Calculated properties

crystal; space group; case; functional; remark; surface energy [J m-2]
Ti2Nb3Mo4; I4/mmm; (112) surface; r²SCAN; -; 2.5
C15 ZrIr₂(1 1 0) surface; -; -; r²SCAN; -; 2.2
ErMgAu; P-62m; (20-21) surface; r²SCAN; -; 1.2
RuNb₈Mo₃O₃₂(1 0 0) surface; P1, triclinic; -; r²SCAN; may be polar; 0.9
Zr₄AgN₂(0 1 1) surface; Cmcm, orthorhombic; -; r²SCAN; -; 1.9
Cu₂SnTe₃(1 0 0) surface; Imm2, orthorhombic; -; r2SCAN+rVV10; -; 0.5
Cd₃₁RuSe₃₂(1 0 0) surface; P1, triclinic; -; r²SCAN; -; 0.3
YTiGe; I4/mmm; (001) surface; r2SCAN+rVV10; -; 1.0
Hf2N; P42/mnm; (211) surface; r²SCAN; -; 2.4
Ba₆ThO₈(1 1 0) surface; Fm-3m, cubic; -; r²SCAN; -; 0.7
Nd₃Ni₃Bi₄(2 1 1) surface; I-43d, cubic; no spin; r²SCAN; -; 0.9
Sc₂Co₂Al(1 1 2) surface; Immm, orthorhombic; -; r²SCAN; -; 1.6
ZnAlPS(01-18) surface; R3m, rhombohedral; -; r²SCAN; -; 0.8
SrO₃(1 2 0) surface; Aea2, orthorhombic; -; r²SCAN; may be polar; 0.9
Ta₈Nb₃W₂(0 1 0) surface; P-1, triclinic; -; r²SCAN; -; 2.8
VFeAs2; P21/m; (10-1) surface; r²SCAN; -; 1.1
LiMg₂Ag₂(1 0 3) surface; I4/mmm, tetragonal; -; r²SCAN; -; 0.8
Ta₄CoBe(1 0 0) surface; P4/mcc, tetragonal; no spin; r²SCAN; -; 3.0
Zr₅Sb₃P(0001) surface; P6₃/mcm, hexagonal; -; r²SCAN; -; 1.2
cadmium indium selenide(1 0 2) surface; I-42m, tetragonal; -; r2SCAN+rVV10; -; 0.6
MgCu₃Au₄(1 1 4) surface; I4/mmm, tetragonal; -; r²SCAN; -; 1.1
ThRu₃C(2 1 1) surface; Pm-3m, cubic; -; r2SCAN+rVV10; -; 2.7
MnPt₈(1 1 0) surface; I4/mmm, tetragonal; -; r²SCAN; -; 2.0
La3MgN; Pm-3m; (210) surface; r2SCAN+rVV10; -; 1.0